According to r2SCAN, La9Mg5Al2 [#123] has a cell volume per atom of 31.3 Å3/atom. At the r2SCAN+rVV10 level, Rb3GdCl6 [#14] shows a mass density of 3.11 g/cc, an energy relative to the most stable decomposition products of 22 meV/atom and an atomization energy per atom of 3.95 eV per atom. At the r2SCAN level, LiSAF (LiSAF) shows a mass density of 3.43 g/cc, an energy relative to the most stable decomposition products of -2 meV/atom and an atomization energy per atom of 5.23 eV per atom. Measurements on it find a density of 3.45 g/cm³ (trigonal, 300 K). According to r2SCAN+rVV10, NaLiTl2Se4 [#82] has a computed band gap of 1.12 eV.